First-principles data

Mg5ZnO6 [Cmmm], under 2.5 GPa pressure by DFT (r2SCAN) → hole mass (harmonic mean over directions) 0.834 m_e